formula & case & functional & remark & initial-state O 1s binding energy relative to the average for oxygen in the defect-free film [eV] & defect-induced initial-state shift in the O 1s binding energy of the same atom [eV] \\
\hline
InGaZnO$_{4}$ in a low-density amorphous state at 5.24 g/cm³ & O atom (bonded to 1 In and 2 Ga; 3.31 Å from the defect) at an O vacancy holding two H (charge 0; as two H on metals; the missing O was bonded to 2 Ga and 1 Zn; nearest metals Ga at 1.9 Å, Zn at 2.1 Å, Ga at 2.2 Å, In at 3.4 Å and Ga at 3.7 Å) & r2SCAN meta-GGA & not checked against measurements; a learned potential made the glass; with the core hole its sign may differ & 0.33 & 0.10 \\